First-principles data

We ran GGA-PBEsol on BaP3 (C2/m) and found that its heat of formation is -0.7 eV per atom.
When Sn$_\text{Pb}$ in Yb$_2$Au$_2$Pb (P4/mbm) (on 1 of 6 sublattice sites) is calculated with r²SCAN+SOC (remark: doubtful: the average over energy may be far from the value at the Fermi level itself, and can even change the other way), the DOS within ~0.4 eV of E$_F$ is 3.853 states/eV per atom.
When HfAuAg(110) surface (P4/mmm) (9.9-Å-thick slab) is calculated with r2SCAN meta-GGA, the mean nearest-neighbor separation is 2.847 Å, the film thickness measured between the outermost atomic centers is 7.673 Å and the shortest interatomic distance d$_{min}$ is 2.829 Å.
When neutral Y$_\text{Sn}$ in Y$_4$SnPTe$_2$ (P2/m) (32-atom simulation cell) is calculated with r2SCAN meta-GGA, the average outward displacement of the defect's nearest neighbors is 0.120 Å and the max. displacement of host atoms is 0.546 Å.
When Sr$_2$Pd$_4$BiSb (C2/c) is calculated with PET-OMat-S (machine-learned potential), the volume is 25 Å^3/atom.
We ran r2SCAN meta-GGA on Sc$_\text{Ti}$ in L12 TiPd$_3$ (11.1% Sc substitution) and found that its a is 3.901 Å, its mean dopant–neighbour distance over the 12 closest atoms is 2.795 Å and its relative variation of the volume per atom is 0.584 %.
When the (111) surface of Mg2C (Fm-3m) (12.5 Å film) is calculated with HSE06 hybrid DFT, the calculated E$_g$ (direct) is 1.373 eV.
When Ba$_3$Cu$_2$O$_5$ (Immm) is calculated with r2SCAN meta-GGA, the volume is 16 Å^3/atom.